First-principles data

crystal, space group, method, optical absorption per unit volume of a small spherical particle in water between 400 and 700 nm [μm²/μm³], optical absorption per unit volume of a small spherical particle in water between 700 and 1350 nm [μm²/μm³]
Cu5ZnAl4, P4/mmm, DFT (r2SCAN), 8.5, 3.2
Zr2Pd4In3, P-3m1, DFT (r2SCAN), 13, 6.2
Zr5SnSb3, P63/mcm, DFT (r2SCAN), 15, 5.0
Rh3Sn, P63/mmc, DFT (r2SCAN), 12, 3.0
RhPd3Ge4, Pm, DFT (r2SCAN), 13, 5.5
SrY5S6, C2/m, DFT (r2SCAN), 60, 3.4
Ni3Ga7, Im-3m, DFT (r2SCAN), 9.7, 4.3
Ni5Pt, P4/mmm, DFT (r2SCAN), 13, 3.0
YNi4Zn2, I4/mmm, DFT (r2SCAN), 17, 4.2
Y2NbMnSi2, P-4m2, DFT (r2SCAN), 14, 6.2
Rh2Ir3Cu, C2/c, DFT (r2SCAN), 7.9, 1.6
Sc6Cu5Ga, Cmmm, DFT (r2SCAN), 22, 10